DFT results

- PtNiAl₃ in P3m1, #156, neutral V_Al center (site 6 of 9), 45-atom host supercell: DFT-r2SCAN average outward movement of the atoms coordinating the defect site -0.049 angstrom, maximum host-atom displacement Δr_max 0.196 angstrom